{"compound": "MnTi4S8", "space_group": "C2/m", "method": "r²SCAN", "electronic DOS at the Fermi energy [per eV per atom]": 0.30}